wurtzite GaN (P63mc), zinc interstitial (Zn_i), in the most stable geometry along its diffusion pathway by HSE06 (remark: a rival form or path lies close; not checked against measurements) -> relaxation volume ΔV_rel of the +2 charge state, Fermi energy at the valence band edge 12.6 Å^3, relaxation volume for q = +2, E_F at the CBM 24.8 Å^3
Al3Zr (I4/mmm), magnesium substitutional on aluminum (Mg_Al), Al on 4d in the ideal crystal, tetragonal D0_23 polymorph by r2SCAN -> Ω_rel (supercell size: 200 sites) 5.8 Å^3, minimum interatomic distance between the defect atom and Al 2.86 Å, QTAIM charge of the Mg defect atom 1.52 e
monoclinic HfO2 (P21/c), arsenic interstitial (As_i), in the most stable geometry along its diffusion pathway by r2SCAN (remark: not checked against measurements) -> relaxation volume ΔV_rel of the -1 charge state, Fermi energy at the valence band edge 12.2 Å^3, relaxation volume for q = -1, E_F at the CBM 11.3 Å^3
A-type La2O3, carbon substitutional on lanthanum (C_La), most stable configuration of each charge state by HSE06 (remark: not checked against measurements) -> relaxation volume ΔV_rel of the +1 charge state, Fermi energy at the valence band edge 5.1 Å^3, relaxation volume for q = +1, E_F at the CBM 5.9 Å^3, slope of defect formation energy vs. (001) biaxial tensile strain, charge state +1, Fermi level at VBM 151 meV/%, dE_f/dε for uniaxial stress ∥ [100] (ε > 0 in tension, q = +1, E_F = E_VBM, min. over orientations) 19 meV/%, maximum strain derivative of the defect formation energy over orientations, uniaxial tension along [100], charge state +1, Fermi level at the VBM 29 meV/%
periclase (MgO), fluorine–nitrogen complex (F_O–N_O), most stable configuration of each charge state by DD-r²SCAN (remark: not checked against measurements) -> relaxation volume in charge state 0 5.1 Å^3, lower bound over defect orientations of the formation energy change per unit tensile biaxial strain in the (001) plane, defect charge 0 -84 meV/%, (dE_f/dε_∥)_max over orientations, (001) biaxial strain, tension positive, q = 0 -75 meV/%, lowest slope of formation energy vs. tensile strain among defect orientations, uniaxial stress along [110], charge 0 -39 meV/%, strain sensitivity of the defect formation energy under [110] uniaxial tensile stress, signed maximum over orientations (q = 0) -34 meV/%
anatase TiO2, nitrogen–nitrogen complex (N_O–N_O), most stable configuration of each charge state by HSE06 (remark: not checked against measurements) -> relaxation volume ΔV_rel of the +2 charge state, Fermi energy at the valence band edge 12.3 Å^3, relaxation volume for q = +2, E_F at the CBM 11.8 Å^3, slope of defect formation energy vs. (001) biaxial tensile strain, charge state +2, Fermi level at VBM -78 meV/%, dE_f/dε for uniaxial stress ∥ [100] (ε > 0 in tension, q = +2, E_F = E_VBM, min. over orientations) -116 meV/%, maximum strain derivative of the defect formation energy over orientations, uniaxial tension along [100], charge state +2, Fermi level at the VBM 54 meV/%
zinc-blende SiC, hydrogen interstitial (H_i), most stable configuration of each charge state by HSE06 (remark: not checked against measurements) -> relaxation volume ΔV_rel of the -1 charge state, Fermi energy at the valence band edge 2.5 Å^3, relaxation volume for q = -1, E_F at the CBM 2.9 Å^3, slope of defect formation energy vs. (001) biaxial tensile strain, charge state -1, Fermi level at VBM -48 meV/%, formation energy strain slope, uniaxial tension ∥ [110], q = -1, E_F − E_VBM = 0 -25 meV/%
beta-Ga2O3, bismuth substitutional on gallium (Bi_Ga), most stable configuration of each charge state by DD-r²SCAN (remark: not checked against measurements) -> relaxation volume ΔV_rel of the +1 charge state, Fermi energy at the valence band edge 13.3 Å^3, relaxation volume for q = +1, E_F at the CBM 20.4 Å^3
BN (F-43m), N on B's site, in its lowest form at each charge by DD-r²SCAN (remark: not checked against measurements) -> relaxation volume ΔV_rel of the +2 charge state, Fermi energy at the valence band edge -0.1 Å^3, relaxation volume for q = +2, E_F at the CBM 1.1 Å^3, slope of defect formation energy vs. (001) biaxial tensile strain, charge state +2, Fermi level at VBM 5 meV/%, formation energy strain slope, uniaxial tension ∥ [110], q = +2, E_F − E_VBM = 0 3 meV/%
TiSi2 (Fddd), ruthenium substitutional on titanium (Ru_Ti), lattice parameters ordered a < b < c by r2SCAN -> Ω_rel (supercell size: 192 sites) -5.9 Å^3, minimum interatomic distance between the defect atom and Si 2.53 Å, QTAIM charge of the Ru defect atom -0.68 e
V (Im-3m), O–vacancy complex, O coordinated by 5 V by r2SCAN (remark: run without spin, though r2SCAN would give the crystal moments; rough, from a coarse k-mesh) -> defect relaxation volume -1.5 Å^3
β-Si3N4 (P63/m), interstitial B, in the lowest form on its migration path by PBEsol (remark: a rival form or path lies close; not checked against measurements) -> relaxation volume ΔV_rel of the -1 charge state, Fermi energy at the valence band edge 10.1 Å^3, relaxation volume for q = -1, E_F at the CBM 8.0 Å^3
alpha-Ti (P63/mmc), substitutional phosphorus dopant (P_Ti) by RPBE (remark: the same calculation in PBEsol missed its lab check) -> defect relaxation volume -10.1 Å^3, formation energy sensitivity to equibiaxial tensile strain in the (001) plane, ∂E_form/∂ε 79 meV/%, slope of defect formation energy vs. axial tensile strain, uniaxial stress in the [100] direction 24 meV/%
2H-AlN, zinc–vacancy complex (Zn_Al–Vac_N), most stable configuration of each charge state by DD-r²SCAN (remark: not checked against measurements) -> relaxation volume ΔV_rel of the +1 charge state, Fermi energy at the valence band edge 5.5 Å^3, relaxation volume for q = +1, E_F at the CBM 12.5 Å^3, slope of defect formation energy vs. (001) biaxial tensile strain, charge state +1, Fermi level at VBM -11 meV/%, dE_f/dε for uniaxial stress ∥ [100] (ε > 0 in tension, q = +1, E_F = E_VBM, min. over orientations) -11 meV/%, maximum strain derivative of the defect formation energy over orientations, uniaxial tension along [100], charge state +1, Fermi level at the VBM 0 meV/%
Si-I, substitutional zirconium dopant (Zr_Si), most stable configuration of each charge state by r2SCAN -> relaxation volume in charge state 0 6.6 Å^3, rate of change of formation energy with (001) in-plane biaxial tensile strain at charge 0 -51 meV/%, lowest slope of formation energy vs. tensile strain among defect orientations, uniaxial stress along [110], charge 0 -85 meV/%, strain sensitivity of the defect formation energy under [110] uniaxial tensile stress, signed maximum over orientations (q = 0) 37 meV/%
Al3Sc (Pm-3m), Sc vacancy at an APB lying on the (111) plane, one half-crystal displaced by 1/2[1-10] relative to the other by r²SCAN (VASP) -> defect relaxation volume away from the fault, in the bulk-like region -6.4 Å^3